formula & symmetry & case & functional & remark & result \\
\hline
Mg3HgSe4 & P-43m & - & PET-OMat-S+D3(BJ) (machine-learned potential) & - & formation energy per atom -0.95 eV per atom \\
ScInN$_2$ & No. 156 & +3.6% biaxial strain in the (0001) plane & DFT (PBEsol) & - & isotropic shear modulus μ (Hill approximation) 55.49 GPa; Young's modulus E in the Hill approximation 149.2 GPa; elastic constant C$_{11}$ 255.3 GPa; elastic constant C$_{12}$ 192.2 GPa; elastic constant C$_{13}$ 111.1 GPa \\
CsCl-type PdIn & - & - & DFT (r2SCAN) & - & electronic density of states near the Fermi level (within about 0.2 eV) 0.303 states/eV per atom; ⟨v$_F$⟩ 11.36 10⁵ m/s; direction-averaged ω$_p$ 8.112 eV; ρ$_{0λ}$ averaged over transport directions 8.938 10⁻¹⁶ Ω m² \\
B2 ScMg & Pm-3m & - & DFT (PBEsol) & - & electron-phonon coupling constant λ 0.335; electron mean free path at 300 K 4.219 nm \\
GaSbBP3 & P3m1 & - & PET-OMAD-S (machine-learned potential) & without LO-TO splitting & top zone-centre optical mode 632 cm-1 \\
ZrNbC2 & P4/mmm & - & PET-OMAD-S (machine-learned potential) & - & mean atomic volume 11.8 Å³/atom \\
cubic antiperovskite Na$_3$OCl & - & - & DFT (PBEsol) & without LO-TO splitting & top zone-centre optical mode 410 cm-1 \\
Sc$_2$GaN$_3$ & No. 71 & - & vdW-DF-cx & - & reciprocal of the direction-averaged inverse hole effective mass 0.442 m_e \\